Relaxed structures from a DFT study of interstitial Ga near the interface of amorphous HfO2 on amorphous In3GaZn2O8

They can include metastable forms and reference structures, such as a clean host or a free molecule. Learned potentials proposed many of the starting structures, and made any amorphous part.

A periodic cell (Ga11Hf40In30O160Zn20, charge +3), relaxed in r2SCAN:
261
Lattice="11 0 0 0 11 0 0 0 26.6804" pbc="T T T"
In 1.699 9.232 0.231
O 4.342 5.818 0.353
O 5.004 0.033 0.475
O 3.446 8.28 0.743
Ga 0.819 4.062 0.768
O 10.467 5.426 0.905
Zn 4.988 1.844 1.028
In 9.655 1.828 0.956
O 0.33 7.794 1.129
O 7.017 5.466 1.395
O 7.486 9.65 1.442
Zn 6.948 7.528 1.582
In 1.903 0.953 1.81
In 9.664 9.422 1.791
Zn 5.702 4.164 1.948
In 4.8 9.517 1.881
O 0.72 10.235 1.86
Zn 7.23 0.52 2.022
O 0.554 2.594 1.987
O 1.915 5.037 2.001
In 3.632 6.562 2.121
O 8.829 7.44 2.214
O 3.483 2.221 2.354
O 6.356 2.343 2.408
In 8.824 5.228 2.351
Ga 0.698 6.439 2.381
O 9.231 0.426 2.502
O 9.071 3.197 2.813
O 5.381 7.694 2.939
O 3.108 10.478 2.94
Zn 2.962 3.833 3.311
O 4.574 4.996 3.345
O 2.065 7.355 3.274
O 5.757 10.808 3.293
Zn 4.254 0.98 3.695
O 10.568 5.738 3.668
In 1.57 9.291 3.726
Zn 7.538 2.465 3.913
O 10.403 9.176 3.933
In 10.89 3.429 4.029
O 7.846 5.755 4.306
In 9.315 7.386 4.387
In 9.839 0.142 4.555
O 0.483 1.377 4.633
In 5.663 6.385 4.631
O 7.861 0.725 4.934
O 1.87 3.793 4.956
In 6.408 10.077 5.064
O 7.702 8.522 5.182
O 3.752 1.491 5.426
O 7.004 3.142 5.672
O 9.758 3.808 5.726
O 3.796 6.854 5.712
O 1.876 9.164 5.792
Ga 8.039 4.688 5.866
In 1.853 1.835 6.153
O 4.678 9.741 6.208
In 2.547 5.289 6.333
O 6.265 5.539 6.401
O 9.981 7.811 6.464
Ga 3.394 8.431 6.573
O 9.88 10.509 6.664
Ga 8.503 9.112 6.795
Ga 4.28 0.434 6.884
In 7.59 1.461 6.935
Zn 5.452 3.582 6.894
Zn 0.418 9.181 6.965
O 7.182 10.367 7.22
O 5.572 1.575 7.473
O 3.739 4.142 7.539
O 8.633 5.232 7.601
O 0.923 5.574 7.553
In 10.498 3.94 7.747
O 2.699 0.437 7.765
O 0.794 2.257 7.904
Ga 9.376 6.842 7.903
O 9.046 2.251 8.109
Zn 6.634 6.082 8.196
O 7.811 7.904 8.162
O 3.032 8.125 8.393
In 10.336 0.555 8.571
O 6.362 3.981 8.79
O 0.542 9.759 8.824
Zn 1.478 6.728 9.094
O 10.416 6.976 9.344
In 6.978 9.78 9.268
Zn 2.095 2.066 9.388
In 2.643 9.974 9.44
Zn 5.429 1.358 9.485
In 4.43 4.471 9.59
O 4.877 10.437 9.61
O 9.081 10 9.734
O 7.281 1.028 9.788
In 8.012 3.302 9.815
O 10.005 4.217 9.828
O 5.626 6.4 9.804
O 3.987 2.478 9.897
O 2.856 5.778 10.21
Ga 10.511 8.789 10.302
O 10.483 1.231 10.511
In 4.052 7.453 10.623
O 2.284 0.547 10.712
O 1.222 7.946 10.722
Ga 9.773 5.901 10.833
O 1.651 3.089 11.112
O 6.354 8.917 11.086
O 8.015 5.222 11.232
In 8.659 0.55 11.331
O 9.127 7.679 11.353
In 7.05 7.01 11.531
O 3.423 9.159 11.548
Ga 5.034 10.162 11.632
In 10.641 3.059 11.669
O 8.502 2.653 11.795
Zn 0.806 0.385 11.91
In 3.537 1.982 11.945
In 2.064 4.912 12.035
O 4.045 4.09 12.077
O 10.816 9.71 12.08
O 5.388 0.916 12.232
O 10.893 5.266 12.166
O 5.142 6.807 12.545
In 1.403 8.333 12.771
Zn 8.091 4.152 12.971
O 7.956 10.552 12.971
O 10.771 1.491 13.163
In 9.174 8.801 13.174
Ga 4.915 5.121 13.28
O 2.551 0.975 13.512
O 2.219 6.468 13.46
O 5.143 9.859 13.646
O 6.389 4.177 13.768
O 7.612 7.524 13.807
O 1.218 3.885 13.886
O 10.687 7.567 13.93
Zn 5.77 8.054 14.018
Hf 6.341 0.421 14.205
O 9.274 4.632 14.395
Hf 0.099 5.64 14.386
Zn 3.337 10.389 14.365
Hf 1.19 2.053 14.694
O 2.255 8.767 14.694
Zn 9.816 0.728 14.774
O 4.306 5.298 15.025
O 5.207 1.947 15.059
O 8.075 0.443 15.339
Hf 3.103 6.963 15.405
O 0.504 10.943 15.374
Zn 8.275 6.686 15.458
O 10.454 2.435 15.691
O 4.875 7.976 15.695
Hf 5.841 3.904 15.75
O 1.522 5.812 15.955
O 5.849 10.764 16.14
O 2.486 2.41 16.205
O 10.022 5.988 16.246
O 7.516 2.814 16.331
O 3.113 10.75 16.298
Hf 9.279 3.908 16.415
O 6.98 5.457 16.355
Hf 1.367 9.736 16.668
Hf 4.348 1.232 16.831
O 7.672 7.98 16.933
Hf 5.828 8.948 17.192
Hf 7.803 0.936 17.291
O 4.709 3.414 17.335
O 2.514 7.832 17.311
O 10.822 8.305 17.361
O 0.116 4.114 17.616
O 9.498 10.693 17.613
Hf 0.629 6.43 17.692
Hf 1.999 3.327 17.899
O 8.622 4.641 18.215
O 5.962 1.281 18.289
O 9.226 2.065 18.263
Hf 7.077 6.018 18.329
Hf 9.045 8.816 18.282
O 5.335 7.391 18.413
O 4.509 9.905 18.521
O 7.243 10.033 18.498
O 1.302 10.668 18.471
O 3.368 1.905 18.659
O 2.195 5.162 18.746
O 0.892 2.13 19.118
Hf 10.485 0.553 19.216
Hf 3.606 8.143 19.33
Hf 5.247 3.001 19.418
Hf 10.038 3.662 19.432
O 6.002 4.82 19.363
O 8.357 7.196 19.446
O 10.679 5.862 19.519
O 1.478 7.699 19.724
O 10.022 9.482 19.964
Hf 5.932 10.716 20.022
Hf 2.519 0.665 20.059
O 6.832 2.411 20.492
Hf 1.538 5.76 20.635
O 4.533 1.042 20.706
O 9.825 1.926 20.708
O 3.633 6.603 20.66
O 2.738 9.688 20.703
O 8.726 4.506 20.753
O 5.13 9.054 20.904
O 0.657 0.177 20.992
O 0.492 3.976 21.04
O 4.308 3.684 21.14
Hf 9.307 6.357 21.11
Hf 0.714 9.068 21.155
O 7.365 10.677 21.386
O 2.323 1.914 21.705
O 0.116 6.968 21.889
Hf 0.338 2.128 22.045
Hf 7.495 3.45 21.969
O 8.026 7.615 22.071
Hf 4.426 5.484 22.186
O 6.438 5.184 22.384
O 2.294 5.593 22.528
Hf 3.934 9.121 22.54
Hf 4.164 2.153 22.631
Hf 8.209 9.522 22.653
O 1.982 8.555 22.793
O 10.223 9.4 22.781
O 4.216 0.022 23.089
O 8.887 5.385 23.109
O 6.214 2.34 23.272
O 8.919 2.591 23.268
O 4.82 7.356 23.261
O 4.09 4.061 23.647
O 0.64 0.647 23.714
O 0.455 3.223 23.806
Hf 7.276 6.578 23.761
Hf 1.406 6.855 23.765
O 7.264 8.625 24.273
O 8.632 10.885 24.281
Hf 9.748 4.166 24.501
O 3.252 1.848 24.567
Hf 7.557 1.685 24.661
Hf 10.54 10.241 24.657
O 3.742 9.178 24.844
O 6.16 0.177 24.935
O 10.982 5.882 24.851
O 5.792 5.828 25.008
O 2.837 6.291 25.059
Hf 4.14 0.097 25.201
Hf 1.196 1.897 25.239
O 0.606 8.468 25.211
O 8.065 3.492 25.487
O 8.432 6.297 25.53
Hf 3.842 4.373 25.605
Hf 4.526 7.396 25.572
Hf 7.325 9.843 26.046
O 10.84 0.579 26.181
O 10.623 3.137 26.217
Hf 10.136 7.076 26.238
O 9.321 9.078 26.23
O 2.18 3.5 26.31
Zn 6.928 4.834 26.252
O 2.373 0.28 26.441
O 5.284 3.372 26.611
O 6.013 8.326 26.648
O 7.932 0.953 26.672

A periodic cell (Ga11Hf40In30O160Zn20, charge +3), relaxed in HSE06:
261
Lattice="11 0 0 0 11 0 0 0 26.6804" pbc="T T T"
O 4.34 5.88 0.345
In 1.684 9.267 0.256
O 5.013 0.062 0.507
Ga 0.808 4.108 0.718
O 3.438 8.33 0.746
In 9.65 1.853 0.929
O 10.445 5.451 0.884
Zn 4.926 1.87 1.102
O 0.301 7.819 1.138
O 7.042 5.458 1.369
O 7.441 9.693 1.436
Zn 6.896 7.507 1.531
In 9.61 9.45 1.762
In 1.835 0.978 1.914
O 0.552 2.645 1.909
O 1.913 5.1 1.919
In 4.783 9.559 1.914
O 0.668 10.243 1.872
Zn 7.186 0.55 1.996
Zn 5.731 4.179 1.967
In 3.635 6.601 2.12
O 8.767 7.473 2.189
In 8.836 5.221 2.325
O 3.466 2.193 2.429
O 6.386 2.355 2.413
Ga 0.69 6.455 2.373
O 9.207 0.454 2.458
O 9.112 3.208 2.794
O 5.37 7.72 2.909
O 3.063 10.453 2.924
Zn 2.983 3.881 3.247
O 4.603 5.047 3.325
O 2.051 7.372 3.26
O 5.708 10.825 3.382
O 10.524 5.818 3.657
In 1.499 9.28 3.669
Zn 4.128 0.918 3.816
Zn 7.587 2.467 3.902
O 10.288 9.191 3.936
In 10.966 3.432 3.985
O 0.638 1.339 4.306
O 7.857 5.688 4.265
In 9.198 7.417 4.301
In 9.894 0.219 4.469
In 5.697 6.435 4.646
O 1.837 4.003 4.775
O 7.909 0.659 4.922
In 6.462 10.045 5.082
O 7.365 8.194 5.228
O 3.477 1.352 5.523
O 7.021 3.096 5.682
O 9.749 3.602 5.656
O 3.793 6.87 5.66
O 1.858 9.274 5.716
Ga 8.061 4.655 5.835
In 1.516 1.127 6.221
In 2.574 5.247 6.226
O 4.736 9.722 6.26
O 6.316 5.515 6.391
O 10.576 0.045 6.505
O 9.822 7.941 6.49
Ga 3.361 8.453 6.489
Ga 4.224 0.398 6.92
In 7.6 1.39 6.882
Zn 5.481 3.594 6.909
Zn 0.372 9.268 6.919
Ga 8.059 8.464 6.952
O 7.479 10.215 7.172
O 5.595 1.489 7.428
O 8.839 5.31 7.418
O 0.82 5.576 7.367
O 3.787 4.27 7.529
Ga 10.206 6.485 7.56
In 10.452 3.689 7.668
O 2.696 0.236 7.88
O 0.854 2.193 7.916
O 8.994 2.164 8.113
O 2.84 8.1 8.222
Zn 6.536 6.03 8.253
O 7.382 7.779 8.463
In 10.285 0.48 8.602
O 6.367 4.032 8.788
O 0.459 9.698 8.811
Zn 1.595 6.802 9.121
O 10.511 6.949 9.285
In 6.948 9.77 9.28
Zn 2.117 1.921 9.389
Zn 5.395 1.3 9.473
In 2.634 9.764 9.547
In 4.358 4.466 9.582
O 4.928 10.377 9.641
O 9.983 4.159 9.732
O 9.034 9.992 9.731
O 7.257 1.059 9.792
In 7.978 3.263 9.806
O 3.984 2.46 9.88
O 5.383 6.364 9.924
O 2.714 5.666 10.247
Ga 10.483 8.757 10.242
O 10.44 1.177 10.516
O 2.306 0.429 10.73
Ga 9.774 5.842 10.727
O 1.323 8.086 10.692
O 1.644 2.959 11.152
O 8.006 5.204 11.168
In 7.015 7.001 11.233
In 3.857 7.143 11.217
O 6.569 9.006 11.228
In 8.6 0.53 11.329
O 9.152 7.613 11.262
In 10.614 3.002 11.612
O 3.532 9.102 11.592
Ga 5.109 10.101 11.655
O 8.499 2.648 11.769
Zn 0.784 0.354 11.889
In 3.551 1.911 11.934
O 4.043 4.053 12.092
In 2.026 4.768 12.096
O 10.86 5.184 12.109
O 10.783 9.664 12.059
O 5.396 0.874 12.247
O 5.397 6.705 12.646
In 1.35 8.319 12.775
Zn 8.034 4.153 12.934
O 2.606 6.57 13.126
In 9.15 8.744 13.083
O 8.057 10.616 13.051
O 10.798 1.485 13.154
Ga 4.946 5.034 13.321
O 2.579 0.965 13.53
O 5.2 9.839 13.691
O 6.377 4.042 13.816
O 10.715 7.455 13.809
O 1.216 3.901 13.916
O 7.734 7.591 13.965
Zn 5.896 8.047 14.053
Hf 6.357 0.418 14.245
O 9.207 4.547 14.403
Hf 10.968 5.549 14.358
Zn 3.361 10.357 14.352
O 2.241 8.741 14.646
Zn 9.8 0.702 14.738
Hf 1.187 2.007 14.697
O 4.298 5.269 15.039
O 5.199 1.911 15.115
O 8.072 0.47 15.391
Hf 3.135 6.988 15.366
O 0.508 10.932 15.382
Zn 8.273 6.697 15.556
O 10.456 2.423 15.67
O 4.9 7.961 15.7
Hf 5.821 3.882 15.805
O 1.478 5.897 15.791
O 2.469 2.359 16.221
O 10.004 5.936 16.223
O 5.867 10.75 16.183
O 3.122 10.698 16.293
O 7.485 2.805 16.405
Hf 9.264 3.851 16.442
O 6.949 5.446 16.39
Hf 1.372 9.72 16.689
Hf 4.34 1.187 16.862
O 7.661 7.951 17.024
O 2.485 7.809 17.25
Hf 5.828 8.933 17.218
Hf 7.797 0.922 17.329
O 4.652 3.386 17.361
O 10.806 8.278 17.369
O 0.153 4.117 17.589
Hf 0.646 6.398 17.62
O 9.486 10.689 17.659
Hf 2.036 3.311 17.901
O 9.263 2.087 18.234
O 8.652 4.661 18.219
O 5.953 1.265 18.326
Hf 9.055 8.81 18.33
Hf 7.087 6.015 18.354
O 5.333 7.39 18.444
O 4.508 9.903 18.532
O 7.237 10.023 18.525
O 1.302 10.665 18.478
O 3.371 1.877 18.679
O 2.195 5.183 18.696
O 0.913 2.138 19.121
Hf 10.502 0.57 19.22
O 6.006 4.793 19.343
Hf 5.246 2.985 19.445
Hf 10.071 3.682 19.428
Hf 3.647 8.15 19.403
O 10.708 5.887 19.5
O 8.363 7.193 19.485
O 1.537 7.731 19.754
O 10.036 9.488 19.99
Hf 5.917 10.71 20.032
Hf 2.517 0.675 20.09
O 6.839 2.421 20.506
Hf 1.557 5.782 20.61
O 4.532 1.044 20.73
O 9.846 1.947 20.692
O 8.748 4.509 20.749
O 3.651 6.56 20.658
O 2.74 9.718 20.748
O 5.095 9.036 20.908
O 0.655 0.194 20.999
O 0.51 3.995 21.024
Hf 9.328 6.356 21.117
O 4.327 3.686 21.168
Hf 0.726 9.081 21.171
O 7.342 10.658 21.391
O 2.328 1.927 21.72
O 0.136 6.984 21.877
Hf 0.345 2.149 22.046
Hf 7.492 3.482 21.969
O 8.058 7.62 22.086
Hf 4.418 5.487 22.223
O 6.435 5.215 22.382
O 2.288 5.609 22.52
Hf 3.923 9.152 22.581
Hf 4.17 2.158 22.657
Hf 8.224 9.528 22.65
O 1.983 8.571 22.816
O 10.238 9.409 22.795
O 4.224 0.044 23.122
O 8.877 5.39 23.098
O 6.217 2.362 23.271
O 8.913 2.61 23.256
O 4.803 7.382 23.271
O 0.634 0.669 23.721
O 4.083 4.06 23.672
O 0.448 3.236 23.799
Hf 7.277 6.6 23.762
Hf 1.403 6.863 23.759
O 7.267 8.651 24.255
O 8.631 10.897 24.269
Hf 9.745 4.178 24.49
Hf 7.56 1.697 24.649
O 3.242 1.843 24.583
Hf 10.539 10.262 24.662
O 10.974 5.905 24.845
O 3.736 9.209 24.85
O 6.15 0.205 24.95
O 5.777 5.845 24.997
O 2.835 6.31 25.048
Hf 4.13 0.119 25.245
Hf 1.196 1.911 25.248
O 0.601 8.494 25.233
O 8.05 3.51 25.46
O 8.432 6.326 25.51
Hf 3.839 4.418 25.621
Hf 4.515 7.427 25.573
Hf 7.315 9.87 26.034
O 10.838 0.597 26.179
O 10.603 3.158 26.191
Zn 6.904 4.833 26.232
Hf 10.131 7.102 26.231
O 9.307 9.101 26.234
O 2.161 3.544 26.266
O 2.364 0.308 26.496
O 7.947 0.978 26.644
O 6.026 8.341 26.606
O 5.235 3.405 26.675

A periodic cell (Ga11Hf40In30O160Zn20, charge +3), relaxed in HSE06:
261
Lattice="11 0 0 0 11 0 0 0 26.6804" pbc="T T T"
O 7.94 0.963 0.014
In 1.707 9.227 0.23
O 4.33 5.76 0.332
O 5.014 0.076 0.523
O 3.448 8.27 0.722
Ga 0.85 4.037 0.786
In 9.685 1.801 0.943
Zn 5.046 1.934 1.034
O 10.547 5.393 0.961
O 0.394 7.807 1.156
O 7.013 5.329 1.433
Zn 6.923 7.429 1.429
O 7.482 9.635 1.433
O 8.873 7.336 1.674
In 1.96 0.945 1.8
In 9.623 9.397 1.794
In 4.845 9.507 1.874
O 0.704 10.247 1.902
Zn 7.221 0.478 2.028
O 0.592 2.558 1.979
O 1.929 5.012 2.047
In 3.661 6.526 2.099
In 8.873 5.245 2.331
O 3.538 2.214 2.355
Zn 5.887 4.146 2.389
Ga 0.72 6.438 2.393
O 9.24 0.425 2.498
O 6.379 2.302 2.518
O 9.131 3.207 2.82
O 5.373 7.636 2.762
O 3.139 10.463 2.889
Zn 3.012 3.822 3.285
O 2.112 7.32 3.282
O 5.819 10.741 3.379
O 4.588 5.037 3.464
In 1.567 9.249 3.608
Zn 4.321 0.933 3.676
O 10.523 5.888 3.689
O 10.266 9.115 3.923
Zn 7.689 2.376 3.956
In 10.92 3.454 4.007
O 7.906 5.615 4.279
In 9.987 0.167 4.485
O 0.569 1.454 4.599
In 5.825 6.544 4.608
In 9.227 7.37 4.578
O 7.289 8.106 4.82
O 1.891 3.854 4.923
O 8.023 0.654 4.999
In 6.605 9.956 5.097
O 3.797 1.567 5.379
O 1.965 9.233 5.61
O 7.077 3.055 5.715
O 9.827 3.819 5.726
O 3.937 6.887 5.696
Ga 8.063 4.634 5.898
In 1.909 1.992 6.115
In 2.67 5.342 6.22
O 4.795 9.751 6.226
O 6.289 5.476 6.356
Ga 3.447 8.473 6.43
O 9.57 7.884 6.621
O 10.339 10.816 6.654
Ga 4.258 0.427 6.77
Zn 5.473 3.521 6.849
In 7.623 1.394 6.98
Zn 1.192 9.942 7.147
O 7.447 10.185 7.111
Ga 9.175 9.537 7.27
O 1.051 5.607 7.414
O 5.597 1.463 7.455
O 3.738 4.093 7.46
O 2.617 0.423 7.583
O 8.693 5.182 7.628
In 10.612 4.102 7.692
O 0.865 2.374 7.935
O 9.02 2.323 8.137
Zn 6.21 6.069 8.144
Ga 9.036 6.904 8.083
O 2.777 8.261 8.145
In 10.463 0.823 8.62
O 6.256 4.019 8.797
O 7.415 7.519 8.761
Zn 1.521 6.774 8.93
O 0.642 10.026 8.99
In 6.885 9.655 9.14
O 9.15 9.673 9.123
O 10.44 6.989 9.259
Zn 2.146 1.964 9.41
Zn 5.419 1.258 9.452
In 4.259 4.423 9.547
O 7.266 0.738 9.606
In 8.071 3.643 9.637
O 4.857 10.32 9.602
In 2.72 9.746 9.688
O 10.114 4.269 9.801
O 5.216 6.383 9.837
O 4.003 2.412 9.902
O 2.625 5.626 10.203
Ga 10.582 8.81 10.184
O 10.248 1.109 10.602
O 1.37 8.043 10.632
O 2.318 0.475 10.751
Ga 9.854 5.97 10.817
In 6.973 7.061 11
O 1.583 2.936 11.146
O 8.049 5.33 11.125
In 3.751 7.097 11.21
O 6.641 9.084 11.17
In 8.315 0.736 11.346
O 9.174 7.727 11.253
O 8.382 2.802 11.605
In 10.551 3.018 11.613
O 3.564 9.086 11.63
Ga 5.151 10.089 11.659
Zn 0.741 0.396 11.875
In 3.585 1.905 11.959
O 10.823 9.667 11.997
O 4.019 4.055 12.082
In 1.996 4.74 12.088
O 5.476 0.883 12.177
O 10.859 5.216 12.173
O 5.423 6.722 12.551
In 1.333 8.314 12.763
Zn 8.012 4.258 12.895
O 8.064 10.698 13.042
O 2.592 6.566 13.091
In 9.143 8.803 13.054
O 10.77 1.536 13.156
Ga 4.947 5.07 13.28
O 2.59 0.986 13.54
O 5.208 9.86 13.669
O 6.367 4.06 13.776
O 10.701 7.481 13.802
O 1.216 3.915 13.931
O 7.748 7.714 14.035
Zn 5.887 8.034 14.008
Hf 6.36 0.422 14.288
O 9.204 4.551 14.377
Hf 10.964 5.573 14.372
Zn 3.357 10.361 14.36
O 2.246 8.742 14.619
Hf 1.179 2.024 14.703
Zn 9.79 0.717 14.761
O 4.31 5.306 15.003
O 5.187 1.92 15.087
O 8.07 0.418 15.419
Hf 3.132 7.013 15.374
O 0.502 10.94 15.364
Zn 8.279 6.749 15.57
O 10.444 2.43 15.678
O 4.901 7.983 15.673
Hf 5.821 3.898 15.778
O 1.474 5.918 15.796
O 2.456 2.383 16.225
O 9.989 5.948 16.219
O 5.833 10.761 16.184
O 3.102 10.716 16.293
O 7.478 2.792 16.367
Hf 9.24 3.867 16.432
O 6.966 5.443 16.369
Hf 1.355 9.737 16.702
Hf 4.326 1.213 16.862
O 7.641 7.947 17.056
O 2.474 7.838 17.24
Hf 5.811 8.936 17.222
O 4.671 3.386 17.335
Hf 7.789 0.927 17.352
O 10.79 8.287 17.377
O 0.13 4.128 17.584
Hf 0.635 6.408 17.636
O 9.479 10.696 17.676
Hf 2.005 3.322 17.912
O 8.635 4.664 18.209
O 5.94 1.272 18.325
O 9.236 2.093 18.251
Hf 7.082 6.025 18.348
O 5.307 7.392 18.43
Hf 9.043 8.818 18.35
O 4.496 9.905 18.534
O 7.221 10.034 18.522
O 1.284 10.682 18.477
O 3.356 1.897 18.677
O 2.175 5.193 18.693
O 0.886 2.149 19.124
Hf 10.482 0.578 19.243
O 5.987 4.809 19.326
Hf 5.244 2.999 19.447
Hf 10.052 3.693 19.435
Hf 3.635 8.158 19.419
O 10.689 5.893 19.5
O 8.345 7.196 19.496
O 1.523 7.738 19.753
O 10.023 9.495 20.002
Hf 5.896 10.705 20.043
Hf 2.5 0.685 20.095
O 6.823 2.429 20.516
Hf 1.538 5.793 20.629
O 4.513 1.041 20.726
O 9.826 1.961 20.709
O 8.718 4.513 20.738
O 3.635 6.557 20.653
O 2.719 9.728 20.757
O 5.068 9.028 20.91
O 0.638 0.202 21.004
O 0.491 4.006 21.028
Hf 9.308 6.354 21.133
O 4.309 3.689 21.15
Hf 0.713 9.083 21.192
O 7.322 10.636 21.395
O 2.307 1.935 21.72
O 0.116 6.987 21.88
Hf 7.496 3.476 21.992
Hf 0.325 2.161 22.067
O 8.048 7.61 22.105
Hf 4.405 5.492 22.221
O 6.424 5.201 22.399
O 2.268 5.634 22.528
Hf 4.161 2.157 22.646
Hf 3.9 9.143 22.602
Hf 8.211 9.521 22.67
O 1.962 8.564 22.831
O 10.223 9.409 22.8
O 4.224 0.04 23.118
O 8.879 5.366 23.097
O 6.205 2.359 23.276
O 8.892 2.614 23.298
O 4.787 7.372 23.276
O 4.043 4.055 23.632
O 0.603 0.678 23.714
O 0.432 3.253 23.82
Hf 7.287 6.569 23.796
Hf 1.355 6.856 23.806
O 7.291 8.623 24.278
O 8.618 10.899 24.289
O 3.221 1.838 24.564
Hf 9.728 4.208 24.555
Hf 7.533 1.714 24.687
Hf 10.529 10.247 24.675
O 3.752 9.204 24.85
O 10.948 5.907 24.925
O 6.159 0.182 24.956
O 5.776 5.825 25.009
O 2.814 6.297 25.048
Hf 4.147 0.121 25.238
Hf 1.181 1.91 25.233
O 0.594 8.491 25.241
O 8.073 3.495 25.525
O 8.428 6.249 25.52
Hf 3.845 4.335 25.593
Hf 4.492 7.386 25.568
Hf 7.332 9.854 26.037
O 10.857 0.579 26.19
O 10.627 3.132 26.233
O 9.331 9.123 26.222
O 2.191 3.476 26.327
Zn 6.789 4.712 26.293
O 5.313 3.214 26.352
Hf 10.054 7.099 26.36
O 2.373 0.264 26.46
O 6.008 8.34 26.585
